First-principles data

compound	symmetry	system	measured	functional	remark	result
Ru6Cu2IrCo6	Cm	-	-	DFT (r2SCAN)	not the ground state	lattice constant a 4.552 Å; lattice constant b 7.884 Å; lattice constant c 10.68 Å; density 11.20 g/cm³; mean distance to the nearest neighbour 2.568 Å; β of the conventional cell 98.18 °
CdI2-type HfSe2	-	ε_[1-100] = +4.5%, uniaxial	unstrained HfSe2 (P-3m1): density 7.46 g/cm³; unstrained HfSe2 (hexagonal, P-3m1): a = 3.75 Å	HSE06+D3	-	lattice constant a 3.856 Å; lattice constant c 6.284 Å; density 7.087 g/cm³; mean distance to the nearest neighbour 2.662 Å; shortest distance from Se to its first shell of neighbours 2.662 Å; longest distance from Se to its first shell of neighbours 2.704 Å
SnSeO	P31	-1% (0001) biaxial strain	-	DFT (r2SCAN)	-	lattice constant a 6.108 Å; lattice constant c 6.966 Å; density 4.729 g/cm³; mean distance to the nearest neighbour 2.146 Å; shortest distance from Sn to its first shell of neighbours 1.961 Å; longest distance from Sn to its first shell of neighbours 1.979 Å
Gd2AgZn	P4/mmm	-1% (001) biaxial strain	-	DFT-PBEsol	-	lattice constant a 3.550 Å; lattice constant c 7.170 Å; density 8.964 g/cm³; mean distance to the nearest neighbour 3.068 Å; shortest distance from Zn to its first shell of neighbours 3.052 Å; longest distance from Zn to its first shell of neighbours 3.052 Å